Simulation summary

1. glassy In2O3, In atom (bonded to 6 O; 3.91 Å from the defect) at interstitial H (charge -1; as a hydroxyl; nearest metals In at 2.7 Å, In at 2.8 Å, In at 2.9 Å, In at 3.0 Å and In at 3.1 Å): LAK on r2SCAN geometries (remark: such values missed their lab check, which had only other elements; a learned potential made the glass; it may ionize in a larger cell; metals trap two of the electrons, and in HSE06 such forms are almost never as stable as charge +1) ¹¹⁵In NQCC (C_Q) 126 MHz
2. amorphous SiO2 with 4.1 OH per nm², band of the O-H stretch of OH bonded to Si (2 modes per cell) at the reacting site before the step O-H* + SiHCl3 → O-SiHCl2* + HCl, 1.5 nm² cell: r2SCAN+rVV10 (remark: such values missed their lab check in r2SCAN+rVV10; one small patch, and a learned potential made the glass) intensity-weighted average harmonic wavenumber 3842 cm^-1, anharmonic vibrational frequency in the Morse approximation 3657 cm^-1, harmonic wavenumber ν̃ of the deuterated analogue (D instead of H) 2798 cm^-1